At the DFT (PBEsol) level, the band of the torsion of SiH bonded to Si (mixed with the bend of H bonded to two Si; one mode per cell) at the reacting site after the step SiH2CH3* → SiH* + CH4(g) (at two bonded surface atoms (Si-SiH2CH3 and Si-H)) on otherwise H-covered Si(110) (1.3 nm² cell) (remark: not checked against measurements; the product may have lower forms) shows an integrated IR absorption intensity per cell, polarised along the surface normal of 0.6 km/mol.
At the r²SCAN+rVV10 level, the band of the Si-O stretch of OH bonded to Si (mixed with the motion of the slab's own bonds; the higher in wavenumber of 2 such; 5 modes per cell) on α-quartz SiO2(10-10) with 7.6 vicinal silanols per nm² (cell area 1.3 nm²) (remark: not checked against measurements) shows an integrated IR absorption intensity per cell, polarised along the surface normal of 420 km/mol.